First-principles data

compound	space group	functional	remark	result
Br1 Cl1 Mg1 O2 Sr2	I4mm, No. 107	MACE-MPA-0 (machine-learned potential)	-	G_VRH 30.03 GPa; isotropic Young's modulus in the Voigt–Reuss–Hill (VRH) scheme 72.46 GPa; second-order elastic constant C11 118.9 GPa; second-order elastic constant C12 51.07 GPa; second-order elastic constant C13 18.58 GPa; second-order elastic constant C33 35.85 GPa
aluminum vanadate	F4̄3m, No. 216	DFT (PBEsol)	-	G_VRH 22.73 GPa; isotropic Young's modulus in the Voigt–Reuss–Hill (VRH) scheme 63.38 GPa; second-order elastic constant C11 118.8 GPa; second-order elastic constant C12 90.74 GPa; second-order elastic constant C44 31.40 GPa
Sr2Al3Zn	R-3m	MACE-MPA-0 (machine-learned potential)	-	G_VRH 30.95 GPa; isotropic Young's modulus in the Voigt–Reuss–Hill (VRH) scheme 74.61 GPa; second-order elastic constant C11 83.18 GPa; second-order elastic constant C12 20.97 GPa; second-order elastic constant C13 20.81 GPa; second-order elastic constant C33 88.30 GPa
In3AlAs2Bi2	P3m1	PET-OMat-S (machine-learned potential)	-	G_VRH 14.63 GPa; isotropic Young's modulus in the Voigt–Reuss–Hill (VRH) scheme 38.92 GPa; second-order elastic constant C11 53.52 GPa; second-order elastic constant C12 28.73 GPa; second-order elastic constant C13 28.01 GPa; second-order elastic constant C33 69.93 GPa
Cu2 La1 Ni1	R3m, No. 160	PET-OMat-S (machine-learned potential)	-	G_VRH 25.85 GPa; isotropic Young's modulus in the Voigt–Reuss–Hill (VRH) scheme 69.91 GPa; second-order elastic constant C11 137.6 GPa; second-order elastic constant C12 65.24 GPa; second-order elastic constant C13 51.09 GPa; second-order elastic constant C33 108.8 GPa
Ir3 La4 Ni1	Pm, No. 6	PET-OMat-S (machine-learned potential)	-	G_VRH 15.27 GPa; isotropic Young's modulus in the Voigt–Reuss–Hill (VRH) scheme 41.07 GPa; highest Γ-point phonon frequency of the simulation cell 251.6 cm^-1; mixing enthalpy with respect to R3̄m LaIr and R3̄m LaNi -7.182 meV atom⁻¹; Poisson's ratio (Hill) 0.345; v_L (polycrystal) 2.790 km/s
Al2 Mo1 Ti2	C2/m, No. 12	PET-MAD-S 1.6 (machine-learned potential)	-	G_VRH 72.63 GPa; isotropic Young's modulus in the Voigt–Reuss–Hill (VRH) scheme 183.2 GPa; Poisson's ratio (Hill) 0.262; v_L (polycrystal) 6.611 km/s; speed of sound (shear waves, polycrystal) 3.756 km/s; elastic Debye temperature θ_D 494.9 K
Ag1 Cs1 Te1	P6̄m2, No. 187	PET-MAD-S 1.6 (machine-learned potential)	-	G_VRH 14.48 GPa; isotropic Young's modulus in the Voigt–Reuss–Hill (VRH) scheme 36.70 GPa; second-order elastic constant C11 59.25 GPa; second-order elastic constant C12 28.15 GPa; second-order elastic constant C13 7.67 GPa; second-order elastic constant C33 41.68 GPa
Ag2 Cu2 S4 Ti1	I4̄2m, No. 121	MACE-MPA-0 (machine-learned potential)	-	G_VRH 19.15 GPa; isotropic Young's modulus in the Voigt–Reuss–Hill (VRH) scheme 51.38 GPa; second-order elastic constant C11 88.05 GPa; second-order elastic constant C12 34.94 GPa; second-order elastic constant C13 41.39 GPa; second-order elastic constant C33 75.63 GPa
CdMgSSe	P-4m2	PET-MAD-S 1.6 (machine-learned potential)	-	G_VRH 17.71 GPa; isotropic Young's modulus in the Voigt–Reuss–Hill (VRH) scheme 47.86 GPa; second-order elastic constant C11 83.46 GPa; second-order elastic constant C12 31.46 GPa; second-order elastic constant C13 47.49 GPa; second-order elastic constant C33 62.93 GPa
half-Heusler TiPdSn	F4̄3m, No. 216	r2SCAN meta-GGA	-	G_VRH 53.20 GPa; isotropic Young's modulus in the Voigt–Reuss–Hill (VRH) scheme 140.6 GPa; second-order elastic constant C11 185.7 GPa; second-order elastic constant C12 104.3 GPa; second-order elastic constant C44 63.66 GPa
Ir2 Mn1 Ta1	I4̄m2, No. 119	PET-OMat-S (machine-learned potential)	not the ground state	G_VRH 111.3 GPa; isotropic Young's modulus in the Voigt–Reuss–Hill (VRH) scheme 284.9 GPa; second-order elastic constant C11 354.1 GPa; second-order elastic constant C12 218.7 GPa; second-order elastic constant C13 135.5 GPa; second-order elastic constant C33 290.1 GPa
ScLuO3	P-6m2	SevenNet-l3i5 (machine-learned potential)	-	G_VRH 54.37 GPa; isotropic Young's modulus in the Voigt–Reuss–Hill (VRH) scheme 144.2 GPa; second-order elastic constant C11 207.5 GPa; second-order elastic constant C12 119.8 GPa; second-order elastic constant C13 46.47 GPa; second-order elastic constant C33 425.0 GPa
MgPd5	Cmmm	EAM (force field)	-	G_VRH 33.53 GPa; isotropic Young's modulus in the Voigt–Reuss–Hill (VRH) scheme 93.54 GPa; Poisson's ratio (Hill) 0.395; v_L (polycrystal) 4.418 km/s; speed of sound (shear waves, polycrystal) 1.842 km/s; elastic Debye temperature θ_D 248.4 K
Cs2AuInH6	Cm	PET-OMat-S (machine-learned potential)	-	G_VRH 3.21 GPa; isotropic Young's modulus in the Voigt–Reuss–Hill (VRH) scheme 8.38 GPa; Poisson's ratio (Hill) 0.306; v_L (polycrystal) 1.669 km/s; speed of sound (shear waves, polycrystal) 0.883 km/s; elastic Debye temperature θ_D 102.5 K
FrCuS	Cmcm	DFT (PBEsol)	-	G_VRH 6.35 GPa; isotropic Young's modulus in the Voigt–Reuss–Hill (VRH) scheme 17.02 GPa; Poisson's ratio (Hill) 0.341; v_L (polycrystal) 2.241 km/s; speed of sound (shear waves, polycrystal) 1.101 km/s